DFT results

crystal	space group	functional	result	experimental value
Be<sub>2</sub>ThSi<sub>2</sub>	I4/mmm	linear response in PBEsol	λ 0.57	-
VThB<sub>4</sub>	Cmmm	r2SCAN	magnetization M 0.00 μ_B/atom	-
Ba2CaBr3Cl3	P-62m	r2SCAN+rVV10, for one domain at 0 K	magnitude of d<sub>33</sub> along [001] 0.0 pC/N	-
Cd<sub>4</sub>Mn<sub>2</sub>Ba<sub>3</sub>Sb<sub>6</sub>	I4/mmm	r2SCAN+rVV10	density ρ 6.38 g/cm3; signed distance to the hull of all other phases (positive above) 34 meV atom⁻¹; atomisation energy per atom 3.05 eV atom⁻¹	-
Pd<sub>2</sub>HgSe<sub>3</sub>	R-3m	HSE06	computed minimum vertical gap between the valence and conduction bands 0.72 eV	-
GaMgLi	P3m1	r2SCAN	density ρ 3.19 g/cm3; atomisation energy per atom 2.24 eV atom⁻¹; density of states at the Fermi level 0.236 per eV per atom	-
PdLi<sub>2</sub>Ge	F-43m	PBEsol	computed VBM–CBM gap 0.00 eV	-
alpha″-Fe<sub>8</sub>N	-	PBE	formation energy from the elements -0.03 eV atom⁻¹	Fe8N (phase not stated): formation enthalpy -0.012997 eV/atom (298 K)
WC-type ZrTe	-	r2SCAN+rVV10	width of the spectral range with hyperbolic behavior 0.00 eV; CIELAB chroma 2; L* colour parameter 71; a* (CIE 1976 L*a*b*) -1; colour coordinate b* 2; flat-surface solar absorptance 53 %	-
Sn<sub>4</sub>NiLu	Cmcm	r2SCAN	formation energy from the elements -0.33 eV atom⁻¹	-
Nb6RhAu	Pm-3	r2SCAN	formation energy from the elements -0.22 eV atom⁻¹	-
CsCl-type TlI	-	PBEsol, with HSE06's band energies	hole transport lifetime τ<sub>tr</sub> 9 fs; μ<sub>h</sub> (best axis, full matrix elements) 39 cm²/Vs; hole density-of-states effective mass (HSE06 bands) 0.75 m₀; magnitude of the thermoelectric power α for hole doping of 10¹⁸ cm⁻³ within that model 450 μV K⁻¹; product of the hole mobility and the 3/2 power of the relative DOS effective mass 25 cm²/Vs; fraction of hole resistivity due to acoustic-phonon scattering 0.0 %	-
K2YSbSe4	P2/m	r2SCAN+rVV10	magnetization M 0.00 μ_B/atom	-
Zr3ReOs2Sn3	P-62m	r2SCAN	density ρ 11.57 g/cm3; signed distance to the hull of all other phases (positive above) 69 meV atom⁻¹; atomisation energy per atom 5.94 eV atom⁻¹; density of states at the Fermi level 0.41 per eV per atom	-
Ir<sub>2</sub>SnSe<sub>3</sub>	Pm	r2SCAN+rVV10	density ρ 10.30 g/cm3; signed distance to the hull of all other phases (positive above) 26 meV atom⁻¹; atomisation energy per atom 4.84 eV atom⁻¹; density of states at the Fermi level 0.38 per eV per atom	-
inverse Heusler AlCoFe<sub>2</sub>	-	r2SCAN	density ρ 7.04 g/cm3; signed distance to the hull of all other phases (positive above) 68 meV atom⁻¹; atomisation energy per atom 4.63 eV atom⁻¹; density of states at the Fermi level 0.80 per eV per atom	-